Computed values

| compound | space group | system | method | remark | result | experiment |
|---|---|---|---|---|---|---|
| CdSnO3 | R32 | Sb substituting for Sn, 1 in 6 | DFT (PBEsol) | - | energy of substitution 0.96 eV | - |
| Cu2InAlO4 | R-3m | (11-20) surface, 6.1 Å film | DFT (PBE) | - | calculated lowest direct band-gap energy E$_{dir}$ 0.259 eV | - |
| Al1 O3 Sc1 | #161 | - | MACE-MPA-0 (machine-learned potential) | - | second-order elastic constant C$_{44}$ 101.5 GPa; max. Γ phonon freq. (computed cell) 693.8 cm⁻¹; Voigt-Reuss-Hill Poisson ratio ν$_{VRH}$ 0.260; polycrystalline longitudinal sound velocity 8.927 km/s; v$_{t}$ (polycrystal) 5.085 km/s; θ$_{D}$ from the mean sound velocity 780.6 K | Al1 O3 Sc1 (Pnma): longitudinal speed of sound 9.25 km/s (polycrystal, bulk density 4.15 g/cm3); Al1 O3 Sc1 (perovskite, Pnma): transverse speed of sound 5.72 km/s (isotropic aggregate value) |
| As2 Ca1 Ga2 | #166 | (11-20) surface plane, 8.1 Å thick film | r2SCAN meta-GGA | - | ionization potential 3.86 eV | - |
| O5 Ta2 | #65 | +1.5% biaxial strain in the (001) plane | HSE06 hybrid DFT | - | calculated max. energy gap near E$_{F}$ 3.539 eV; calculated E$_{LUMO}$ − E$_{HOMO}$ 3.539 eV | unstrained O5 Ta2 (phase not stated): band gap 4.2 eV (300 K) |
| Fe2CoNi | P4/mmm | (110) surface, 6.2 Å film | DFT (PBE) | - | specific surface energy 1.95 J m-2 | - |
| Pb3Sn2SSe4 | R3m | - | DFT (PBEsol) | - | V/N 27.0 Å^3/atom | - |
| Ge1 Sb2 Se2 Te2 | - | arsenic-on-tellurium substitution (site 1 of 2) in a sheet, 1 of 8 replaced | rVV10 | - | cell length a 4.142 Å; thickness d from the bottommost to the topmost atom 11.05 Å; avg. dopant–NN distance (3 neighbors) 2.783 Å; change in the in-plane area per atom -1.807 % | - |
| As1 In2 P1 | #115 | neutral arsenic vacancy, 32-site supercell, all Δμ = 0 relative to the elemental phases | r2SCAN meta-GGA | - | E$_{form}$ 2.88 eV | - |
| C1 Mg2 S1 Sr1 | #156 | neutral sulfur self-interstitial, supercell size: 30 atoms | DFT (PBEsol) | - | largest displacement magnitude among host-lattice atoms 0.609 Å | - |
| Mo1 S8 W1 Zr2 | #156 | - | DFT-LDA | - | density of states within about 0.4 eV of the Fermi energy 0.159 states/eV per atom | - |
| H2NiO2 | P-3m1 | sheet, 2 layers | rev-vdW-DF2 | - | harmonic mean of the directional hole effective masses 1.124 mₑ; maximum site-projected spin moment 1.584 μ_B | - |
| In2 Se1 Te1 | #8 | free-standing 2D crystal, 1-layer-thick film | r2SCAN+rVV10 | - | conduction band minimum below the vacuum level 4.11 eV | - |
| rock-salt CaTe | #225 | (110) surface plane, 15.6 Å thick film | DFT (PBEsol) | - | ⟨d$_{NN}$⟩ 3.097 Å; film thickness (nucleus to nucleus) 13.54 Å; minimum distance between any two atoms 3.022 Å | - |
| In2GaAl2P5 | R3m | (11-20) surface, 4.0 Å film | r2SCAN0+D4 | - | calculated band gap 3.61 eV | - |
| La1 Sn2 | #65 | - | DFT (PBEsol) | - | cell length a 4.541 Å; unit-cell parameter b 15.59 Å; c-axis length 4.706 Å; density ρ 7.500 g/cm3; ⟨d$_{NN}$⟩ 3.206 Å; minimum distance between any two atoms 3.146 Å | - |
| ZrSnHf2Si4O16 | Immm | neutral Hf-on-Si antisite (site 2 of 2), 24-atom cell, from the pure elements | DFT-LDA | doubtful: it includes the strain energy of another functional's geometry | E$_{form}$ -3.11 eV | - |
| Ge1 Hf1 O8 Si1 Zr1 | #82 | - | DFT (PBE) | - | formation enthalpy -2.83 eV atom⁻¹ | - |
| Mg4TeSe3 | R3m | (11-20) surface, 6.5 Å film | DFT (PBE) | - | ionization potential 5.67 eV | - |
| bcc Fe | #229 | (001) surface plane, 8.5 Å thick film | r2SCAN meta-GGA | doubtful: it includes the strain energy of another functional's geometry | specific surface energy 2.31 J m-2 | Fe (δ, Im-3m): mean surface energy 2.22 J/m² (high temperature, near melting point) |
| ZrO2 | P42/nmc | - | DFT (PBEsol) | - | calculated lowest direct band-gap energy E$_{dir}$ 4.186 eV | ZrO2 (tetragonal, P42/nmc): smallest direct gap 5.87 eV (film, nanostructure, 5 nm layers in Al2O3 nanolaminate, Al2O3 absorption subtracted, optical transmission and reflection) |
| AlInPSb | Cm | - | DFT (PBEsol) | - | calculated band gap 0.36 eV | - |
| Ge1 O4 Si1 | #31 | - | HSE06@PBE | - | calculated lowest direct band-gap energy E$_{dir}$ 4.718 eV | - |
| Ag1 Ba2 Cu2 Na1 O4 | #2 | lead-on-copper substitution (6-fold site), 1 of 6 replaced | r2SCAN meta-GGA | - | calculated max. energy gap near E$_{F}$ 0.830 eV; calculated E$_{LUMO}$ − E$_{HOMO}$ 0.830 eV | - |